Compound, Case, Method, Remark, Result
aqueous H₂O₂ oxidation of the Si–H bond in the SiGe model cluster Si(GeH₃)₃–H, "3 more waters included explicitly, 1 mol dm⁻³ etchant, oxidation proceeds stepwise", r2SCAN-D4/SMD//B3LYP-D4, this method missed its lab check, "Gibbs energy of the reactant complex relative to the separated reactants (25 °C) 27.2 kJ/mol; Gibbs energy of the intermediate relative to the separated reactants (adduct, 25 °C) 87.9 kJ/mol; Gibbs energy of the second transition state relative to the separated reactants (H-O forms, Si-H breaks and O-O breaks, 25 °C) 102.2 kJ/mol; Gibbs energy of the product complex relative to the separated reactants (25 °C) -384.6 kJ/mol"
aqueous cleavage of the Ti-N bond of Ti(OOH)(OH)2-NHTi(OH)3 (a cluster model of titanium nitride in peroxide) by acid hydrolysis with H3O⁺, "microsolvated by 3 additional H2O, c(etchant) = 1 mol/L, bond hydrolysis", PBE0-D3(BJ)/SMD//B3LYP-D4, "this method missed its lab check; includes the metal's uptake of water; the metal may hold too few waters; forms with a further bridge, which can be much lower, were left out", "Gibbs energy of the reactant complex relative to the separated reactants (25 °C) -8.5 kJ/mol; Gibbs energy of the transition state relative to the separated reactants (Ti-N breaks, 25 °C) 23.5 kJ/mol; Gibbs energy of the product complex relative to the separated reactants (25 °C) -67.6 kJ/mol"
Si–O bond cleavage in Si(OSiH₃)(OH)₂-OSiH₃ (a cluster model of SiO₂) by H₂SO₄ in aqueous solution, "associative mechanism, 3 additional explicit waters, preformed etchant complex at 1 mol/L", LC-ωPBE-D3(BJ)/SMD//B3LYP-D4, this method missed its lab check, "Gibbs energy of the reactant complex relative to the separated reactants (25 °C) 14.3 kJ/mol; Gibbs energy of the first transition state relative to the separated reactants (Si-O forms and 2 H transfers, 25 °C) 69.1 kJ/mol; Gibbs energy of the intermediate relative to the separated reactants (adduct, 25 °C) 64.2 kJ/mol; Gibbs energy of the second transition state relative to the separated reactants (Si-O breaks, 25 °C) 72.1 kJ/mol; Gibbs energy of the product complex relative to the separated reactants (25 °C) 37.4 kJ/mol"
Ge–O bond cleavage in Ge(OH)F₂-OGe(OH)₃ (a cluster model of GeO₂) by H₃PO₄ in aqueous solution, "3 added explicit waters, c(etchant) = 1 mol/L, along the associative path", LC-ωPBE-D3(BJ)/SMD//B3LYP-D4, this method missed its lab check, "Gibbs energy of the reactant complex relative to the separated reactants (25 °C) 6.7 kJ/mol; Gibbs energy of the first transition state relative to the separated reactants (Ge-O forms, 25 °C) 13.5 kJ/mol; Gibbs energy of the first intermediate relative to the separated reactants (adduct, 25 °C) -11.0 kJ/mol; Gibbs energy of the second transition state relative to the separated reactants (Ge-O forms, 25 °C) 7.3 kJ/mol; Gibbs energy of the second intermediate relative to the separated reactants (adduct, 25 °C) -7.5 kJ/mol; Gibbs energy of the third transition state relative to the separated reactants (H transfer, 25 °C) 4.3 kJ/mol"